compound & space group & theory & result \\
\hline
Ba2MgN6Re2 & R-3m, rhombohedral & r2SCAN & in-plane (ab) hole effective mass 1.1 m₀; m*_h,∥c 5.9 m₀ \\
AgAsO6V & C2/c, monoclinic & HSE06 & computed band-gap energy 1.82 eV \\
Mo5V2W2 & P-1, triclinic & r2SCAN & Bader volume averaged over V sites 11.3 Å^3; Bader volume averaged over W sites 16.9 Å^3; Bader volume averaged over Mo sites 16.0 Å^3 \\
C5H4N2O5Sr & P2_1/c, monoclinic & r2SCAN+rVV10 & H 1s orbital occupancy per atom 0.5; DOS-weighted average of E − E_VBM over occupied H 1s states -6.79 eV \\
Cu2SSeTeZr & C2/m, monoclinic & r2SCAN & d_NN(Cu–S) 2.35 Å; d_NN(Cu–Se) 2.43 Å; d_NN(Zr–S) 2.52 Å; d_NN(Cu–Te) 2.57 Å \\
B6Mg4O12S & I-43m, cubic & r2SCAN & electron DOS mass m_de 0.51 m₀; electron effective density of states (Nc) at room temperature 9.1e+18 per cm³; CB1–CB2 separation 2.32 eV; effective mass of a hole (m*_h) 3.2 m₀; m*_DOS,h 6.2 m₀; N_v at room temperature 3.8e+20 per cm³ \\
C8H9NO3 & P-1, triclinic & r2SCAN+rVV10 & incompressibility 15 GPa \\
C7H8ClCuN3O2 & P-1 & r2SCAN+rVV10 shifted to the HSE06 gap & direct absorption onset at α = 1 μm⁻¹ 3.53 eV; computed optical absorption onset relative to E_g 0.00 eV; direct absorption onset at α = 10 μm⁻¹ 3.58 eV; coefficient of direct absorption for 589 nm light 0.00 per μm; limiting efficiency of a 0.5-micrometre-thick solar cell based on the direct absorption spectrum 0.6 % \\